First-principles data

crystal & space group & case & theory & remark & effective mass of electrons [m_e] \\
\hline
C6H6INO & P21, no. 4 & at 0.5 GPa & GAM & doubtful & 5.02 \\
ZrHf3S8 & R-3m, no. 166 & +2.4% uniaxial strain parallel to [1-100] & optB88-vdW & - & 0.50 \\
Mn2Li2NiO6 & R3, no. 146 & - & DFT-PBEsol & doubtful & 3.84 \\
tetragonal calcium titanium trioxide perovskite & - & +0.75% uniaxial strain parallel to [110] & AM05 & doubtful & 0.74 \\
PtCa2O4 & Cmmm, no. 65 & - & DFT-HSE06 & - & 1.11 \\
Rb2GeH5F & I4mm & - & DFT-PBEsol & - & 0.53 \\
ZnCdGeSe4 & I-4, no. 82 & -4.5% equibiaxial strain in (001) & PBEsol+D3 & - & 0.12 \\
C24H16S2 & P21/c, no. 14 & - & r²SCAN+D3(BJ)-ATM & - & 1.89 \\
Zr3Si2GeN8 & Cm, no. 8 & at 10 GPa & LAK & - & 0.32 \\
Ca2Sr2Sb2S & I4/mmm, no. 139 & shear strain of +4.5% between the [001] and [110] directions & DFT-PBEsol & - & 0.24 \\
lithium rubidium molybdate & P31c, no. 159 & +1% equibiaxial strain in (0001) & DFT-r2SCAN & doubtful & 4.43 \\
C8H6N2S6 & P21/c, no. 14 & - & mTASK & - & 1.09 \\
C16H20Te2 & P-1, no. 2 & - & rVV10 & doubtful: two programs disagree under rVV10 & 2.22 \\
Cd4Rb3CsO2S4 & P1, no. 1 & in the CsRb3Cd4O2Se4 lattice & DFT-PBEsol & - & 0.24 \\
lead metatantalate & P4/mmm, no. 123 & - & optB88-vdW & doubtful & 0.44 \\
C18H10Cl2O2S2 & P-1 & -1.2% uniaxial strain along [100] & TASK & doubtful & 6.58 \\
C7H8N4Te & P21, no. 4 & - & r²SCAN+D3(BJ) & doubtful & 4.59 \\
RuLi5O4 & C2/m, no. 12 & - & DFT-PBEsol & doubtful: the gap is so narrow that the bands may be inverted & 1.79 \\
Ga2In3P4As & I-4m2, no. 119 & at 3 GPa & DFT-r2SCAN & - & 0.10 \\
Cd3Sr2BaO6 & C2, no. 5 & - & r²SCAN+rVV10 & - & 0.38 \\
chalcopyrite copper aluminum selenide & - & - & DFT-PBEsol & - & 0.11 \\
GaAlSc2N4 & Pm, no. 6 & at 20 GPa & SCAN+rVV10 & - & 0.60 \\
AlCsS2 & C2/c, no. 15 & - & GLLB-SC & - & 0.38 \\
GaAl4NP4 & Imm2, no. 44 & +2% uniaxial strain parallel to [001] & TASK & doubtful: the differences between the cells may be largely numerical noise or rounding & 0.29 \\
Hg2Cs2Br2I3Cl & Pm, no. 6 & -0.8% uniaxial strain parallel to [001] & DFT-HSE06 & doubtful: it relaxed to a cell whose proportions differ from the given one's by over 8% & 0.53 \\
MnBeS2 & I-42d, no. 122 & at 1.5 GPa & WC & - & 2.49 \\
Be2SbN3 & Cmc21 & - & DFT-PBEsol & - & 0.28 \\
Bi2Cu3K2Rb & R-3m, no. 166 & - & DFT-PBEsol & - & 0.29 \\
RhLiCs2F6 & P-3m1, no. 164 & -2% uniaxial strain parallel to [11-20] & DFT-PBEsol & doubtful & 6.96 \\
C10H6Te2 & P-1 & -1.2% biaxial strain in the (001) plane & HSE06+D3 & - & 1.67 \\
calcium indium oxide & R-3m, no. 166 & - & r²SCAN+rVV10 & - & 0.30 \\
dipotassium pentaselenide & C2/m, no. 12 & at 1 GPa & MGGAC & - & 0.54 \\